First-principles data

We ran PBEsol on WGeSi (Ibam) (+2.4% uniaxial strain along [010]) and found that its near-Fermi-level density of states (DOS, window half-width ≈ 0.4 eV) is 0.196 states/eV per atom, its strain energy Es is 9.986 meV atom⁻¹ and its uniaxial stress (+ tensile, − compressive) is 9.359 GPa.
When ordered FeTe₀.₅Se₀.₅ (P6̄m2, hexagonal) (under an applied pressure of 3 GPa) is calculated with PBEsol, the near-Fermi-level density of states (DOS, window half-width ≈ 0.4 eV) is 1.178 states/eV per atom, the spin polarization near the Fermi level is -31.41 % and the maximum local spin moment is 2.731 μB.
We ran PBE on HfTi₂VS₈ (Pmmm, orthorhombic) and found that its near-Fermi-level density of states (DOS, window half-width ≈ 0.4 eV) is 0.375 states/eV per atom, its spin polarization near the Fermi level is 56.85 % and its maximum local spin moment is 0.981 μB.
We ran revPBE on PbSiGe2 (P-4m2) (-2% uniaxial strain along [110]) and found that its near-Fermi-level density of states (DOS, window half-width ≈ 0.4 eV) is 0.119 states/eV per atom.